6-cation-layer unsupported (010) slab of polar Pmn2_1 HfO2, indexed on a 3.4 × 5.1 × 3.8 Å cell, with 2 H2O taken up on each face per 26 Å² cell
functional: r2SCAN+rVV10
remark: not checked against measurements
surface stress along the 5.09 Å cell edge (tensile positive): 0.09 N/m
transverse surface stress (90° to the 5.09 Å cell axis, tensile > 0): -0.20 N/m
magnitude of the surface shear stress along the 5.09 Å cell edge: 1.35 N/m